Computed values

r2SCAN+rVV10//rev-vdW-DF2 run on CHCF on the (111) surface of iridium (remark: the same calculation in rev-vdW-DF2 missed its lab check on binding energies) finished: adsorption Gibbs free energy ΔG_ads(T, p) at T = 200 °C and p = 10 Pa, harmonic approximation = -2.80 eV, adsorption Gibbs free energy ΔG_ads(T, p) at T = 300 °C and p = 10 Pa, harmonic approximation = -2.54 eV, adsorption Gibbs free energy ΔG_ads(T, p) at T = 400 °C and p = 10 Pa, harmonic approximation = -2.27 eV
RPBE//rev-vdW-DF2 run on Cl(ads) on Mo(110) (remark: the same calculation in rev-vdW-DF2 missed its lab check on binding energies) finished: adsorption Gibbs free energy ΔG_ads(T, p) at T = 200 °C and p = 10 Pa, harmonic approximation = -2.81 eV, adsorption Gibbs free energy ΔG_ads(T, p) at T = 300 °C and p = 10 Pa, harmonic approximation = -2.60 eV, adsorption Gibbs free energy ΔG_ads(T, p) at T = 400 °C and p = 10 Pa, harmonic approximation = -2.39 eV
optB88-vdW//rev-vdW-DF2 run on CHCCHCHCCH on the (10-11) surface of ruthenium (remark: the same calculation in rev-vdW-DF2 missed its lab check on binding energies) finished: adsorption Gibbs free energy ΔG_ads(T, p) at T = 200 °C and p = 10 Pa, harmonic approximation = -4.83 eV, adsorption Gibbs free energy ΔG_ads(T, p) at T = 300 °C and p = 10 Pa, harmonic approximation = -4.50 eV, adsorption Gibbs free energy ΔG_ads(T, p) at T = 400 °C and p = 10 Pa, harmonic approximation = -4.18 eV
rev-vdW-DF2 run on Si-terminated MoSi2(10-11) slab (hexagonal bulk structure) with MoF5 adsorbed (remark: this method missed its lab check on binding energies; the surface itself rearranges) finished: adsorption Gibbs free energy ΔG_ads(T, p) at T = 200 °C and p = 10 Pa, harmonic approximation = -0.83 eV, adsorption Gibbs free energy ΔG_ads(T, p) at T = 300 °C and p = 10 Pa, harmonic approximation = -0.53 eV, adsorption Gibbs free energy ΔG_ads(T, p) at T = 400 °C and p = 10 Pa, harmonic approximation = -0.23 eV